Computed values

crystal, space group, theory, formation energy from the elements [eV per atom]
KRhO2, "R-3m, rhombohedral", LAK, -1.5